According to r2SCAN+rVV10//rev-vdW-DF2, *Al(CH$_3$)$_2$BrCl → *Al(CH$_3$)$_2$Cl + *Br on Al$_3$Ti(110) (Al-terminated) (remark: this method puts whole depositions too far uphill; an adsorbate has partly split) has a reaction energy relative to isolated adsorbed species, without coadsorbate interactions of 0.05 eV.
At the HSE06-D3(BJ)//r2SCAN+rVV10 level, the reaction N-H* + Hf(OiPr)4 → N-Hf(OiPr)3* + iPrOH (Hf(OiPr)4 = tetraisopropoxohafnium) on OH/NH-covered β-Si$_3$N$_4$(0001), with 6.0 OH nm⁻² and 6.0 NH nm⁻² (1.50 nm² of surface per supercell) (remark: not checked against measurements; the slab has a lower form) shows a ΔE$_{rxn}$ (separated reactants → adsorbed products) of -0.97 eV, a ΔE$_r$ for non-interacting reactants going to non-interacting products of -0.55 eV, a reaction energy from the separated reactants to the separated products, with the surface annealed of -0.70 eV and a desorption energy of the gaseous by-product of 0.43 eV.
At the optB88-vdW//rev-vdW-DF2 level, the C$_2$H$_2$* + O* → CHC* + OH* step on the (111) surface of Ir (remark: not checked against measurements) shows a reaction energy relative to isolated adsorbed species, without coadsorbate interactions of 0.86 eV.
According to rev-vdW-DF2, the elementary step MoOBr* + * → MoBr* + O* on Mo(110) (remark: this method puts whole depositions too far uphill) has a reaction energy relative to isolated adsorbed species, without coadsorbate interactions of -0.04 eV.
At the r2SCAN+rVV10//rev-vdW-DF2 level, dissociation of adsorbed cyclo[CH(SiCl)CHCHCHCH] into adsorbed Cp and adsorbed SiCl on Si-terminated C54-TiSi$_2$(111) (remark: not checked against measurements; the surface itself rearranges) shows a reaction energy relative to isolated adsorbed species, without coadsorbate interactions of -0.03 eV.
At the optB88-vdW//rev-vdW-DF2 level, RuOF* → RuO* + F* on Ru(0001) already carrying 5.9 × 10¹⁴ I adatoms/cm² (slab area 1.02 × 10⁻¹⁴ cm² per cell) (remark: this method puts whole depositions too far uphill) shows a reaction energy relative to isolated adsorbed species, without coadsorbate interactions of -0.37 eV.
According to r2SCAN+rVV10, the reaction [C2H5O]* + Ru(EtCp)2 → EtCp* + [C2H5O]Ru(EtCp) (Ru(EtCp)2 = bis(ethylcyclopentadienyl)ruthenium) at a full inhibitor layer of ethanol (bound by EtOH + OH* → C2H5O* + H2O; 4.7 per nm²), less one molecule per cell, on amorphous Ta$_2$O$_5$ with 4.7 OH/nm² (1.27 nm² of surface per supercell) (remark: not checked against measurements; one patch of a glass that a learned potential made; the slab has a lower form) has a ΔE$_r$ for non-interacting reactants going to non-interacting products of 2.55 eV.
At the rev-vdW-DF2//r2SCAN+rVV10 level, the reaction Mo(CO)6 → Mo(CO)5* + CO at a full inhibitor layer of iodoethane (bound by EtI + H* → C2H5* + HI; 4.5 per nm²) on amorphous Al2O3 with 7.2 OH per nm² (1.11 nm² cell) (remark: not checked against measurements; one patch of a glass that a learned potential made; the slab has a lower form) shows a ΔE$_{rxn}$ (separated reactants → adsorbed products) of 1.69 eV and a ΔE$_r$ for non-interacting reactants going to non-interacting products of 1.71 eV.
According to HSE06-D3(BJ)//r2SCAN+rVV10, the reaction N-H* + N-GaMe2* → (N)2GaMe* + CH4 (later ligand exchange; following N-H* + GaMe3 → N-GaMe2* + CH4; the grafted Ga is bonded to one N and one NH2 of the surface) on NH$_2$- and H-covered GaN(10-10), each outermost Ga bearing one NH$_2$ and each outermost N one H (slab model with a 0.99 nm² lateral cell) (remark: not checked against measurements; other bonds change too) has a reaction energy with products at infinite separation of 0.77 eV, a reaction energy with products still adsorbed of 0.59 eV and a desorption energy of the gaseous product of 0.18 eV.
According to RPBE//rev-vdW-DF2, *SiH$_2$N(CH$_3$)$_2$ → *SiHN(CH$_3$)$_2$ + *H on CoSi$_2$(111) (Si-terminated) (remark: not checked against measurements) has a reaction energy relative to isolated adsorbed species, without coadsorbate interactions of 0.03 eV.
At the r2SCAN+rVV10//rev-vdW-DF2 level, the reaction Al(acac)Cl2* → AlCl2* + acac* on Al-terminated θ-CuAl2(001) (acac: acetylacetonate) (remark: this method puts whole depositions too far uphill; an adsorbate has partly split; the surface itself rearranges) shows a reaction energy relative to isolated adsorbed species, without coadsorbate interactions of 0.34 eV.
According to rev-vdW-DF2, SiH$_2$Cl$_2$* ⟶ SiHCl$_2$* + H* at the Ni-terminated (100) facet of δ-phase Ni$_2$Si (lattice constants b < a < c) (remark: not checked against measurements) has a reaction energy relative to isolated adsorbed species, without coadsorbate interactions of -0.21 eV.
At the optB88-vdW//rev-vdW-DF2 level, the reaction CH3C(CH)NC(CH3)N* → CH3C(CH)N* + CH3CN* on Al/Ni-terminated NiAl(110) (remark: not checked against measurements) shows a reaction energy relative to isolated adsorbed species, without coadsorbate interactions of 0.35 eV.
According to RPBE//r2SCAN+rVV10, the etch step (*NH)2(*O)Si(OH) + HCl(g) → (*NH)(*O)SiCl(OH) + *NH2 (HCl breaking the Si-N back bond) on NH$_2$/OH/NH-terminated a-Si$_2$N$_2$O (1.7, 3.4 and 3.4 groups/nm², respectively) (at the Si atom initially bonded to two O (1.62, 1.66 Å) and two N (1.70, 1.73 Å), 1.73 Å bond cleaved, 1.18 nm² surface cell) (remark: not checked against measurements; its edge-sharing tetrahedra may be unusually reactive; one patch of a glass that a learned potential made; one site of one small amorphous model; the surface is metastable, as it has a lower form) has a reaction energy from separated reactants to product of 0.12 eV.
According to r2SCAN+rVV10//rev-vdW-DF2, conversion of the ring species cyclo[CCHCH(O)CHCHCH]* to cyclo[CCCH(O)CHCHCH]* with release of H* onto Rh(211) (remark: not checked against measurements; the slab's lower magnetic state isn't used) has a reaction energy relative to isolated adsorbed species, without coadsorbate interactions of -0.52 eV.
At the rev-vdW-DF2 level, scission of surface-bound SiH$_2$SiH$_2$ to 2 surface SiH$_2$ on the silicon-terminated (112) facet of tetragonal MoSi$_2$ (remark: not checked against measurements) shows a reaction energy relative to isolated adsorbed species, without coadsorbate interactions of -0.17 eV.
According to HSE06-D3(BJ)//r2SCAN+rVV10, the reaction O-H* + MoO2Cl2 → O-MoO2Cl* + HCl at a full inhibitor layer of butylphosphonic acid (bound by BuPO3H2 + OH* → PC4H10O3* + H2O; 0.7 per nm²) on methyl-functionalized amorphous SiO$_2$ (model of SiOCH) with 2.8 Si-CH$_3$/nm² and 1.4 OH/nm² (1.45 nm² of surface per supercell) (remark: not checked against measurements; one patch of a glass that a learned potential made; the slab may have a lower form) has a ΔE$_{rxn}$ (separated reactants → adsorbed products) of 0.05 eV.
According to optB88-vdW//rev-vdW-DF2, the reaction CoCp(CO)2* → CoCp(CO)* + CO* on Co(0001) (remark: this method puts whole depositions too far uphill) has a reaction energy relative to isolated adsorbed species, without coadsorbate interactions of -0.33 eV.
At the RPBE//rev-vdW-DF2 level, CH$_3$N(C)CH$_2$C(ads) → CH$_3$NC(ads) + CH$_2$C(ads) on mixed-terminated (Al/Co) CoAl(110) (remark: not checked against measurements) shows a reaction energy relative to isolated adsorbed species, without coadsorbate interactions of -0.11 eV.
According to r2SCAN+rVV10, the reaction Si-CH3 + NH3 → Si-NH2 + CH4 of one molecule with one Si-CH3 bond in organosilicate glass (SiCOH) in porous form (methyl:Si = 2:3, cell formula Si$_{27}$C$_{18}$O$_{45}$H$_{54}$) (attack on Si bonded to 3 O and 1 C, cleaving one typical 1.83 Å bond to C that carries 3 H and 1 Si, at 110°, 110° and 112° to that bond) (remark: this method missed its lab check on reaction energies; the glass is a bond-switching model) has an E(reacted glass) + E(gas-phase by-product) − E(pristine glass) − E(gas-phase reactant) of -0.68 eV.
According to optB88-vdW//rev-vdW-DF2, *CHCHCHCCH → *CHCCH + *C$_2$H$_2$ on the Si-terminated (10-12) facet of TaSi$_2$ (remark: not checked against measurements; the surface itself rearranges) has a reaction energy relative to isolated adsorbed species, without coadsorbate interactions of -0.29 eV.
According to RPBE//r2SCAN+rVV10, the etch step SOCl2(g) → Cl (on 3 Mo) + SOCl (near the surface, with no covalent bond to it) (SOCl2 breaking its S-Cl bond) on monolayer MoS2, with one top S in 16 missing (simulation box with 1.40 nm² in-plane area) (remark: not checked against measurements; the path was followed in a higher electronic state) has a reaction energy from separated reactants to product of 0.07 eV.
At the r2SCAN+rVV10 level, the reaction aniline → C6H7N(H)* (in which the surface's O-H bond parts, with what it took from the surface in brackets) on amorphous MoO3 with 4.1 OH per nm² (a model of molybdenum's native oxide) (1.46 nm² cell) (remark: not checked against measurements; one patch of a glass that a learned potential made) shows a ΔE$_{rxn}$ (separated reactants → adsorbed products) of -1.18 eV.
According to r2SCAN+rVV10, the ligand transfer F* + AlCl(CH3)2 → CH3* + AlFCl(CH3), which hands CH3 to a top Sn atom (originally bonded to 5 O and 1 F) on fluorinated rutile SnO$_2$(110) (9.3 F/nm²) (periodic surface cell, 1.29 nm² in area) (remark: not checked against measurements; other bonds change too; sensitive to the slab's thickness) has an energy change of reaction, separated reactants to products after desorption of -1.45 eV, an energy of reaction from the isolated reactants to the adsorbed products, without desorption of -1.90 eV and a product desorption energy of 0.45 eV.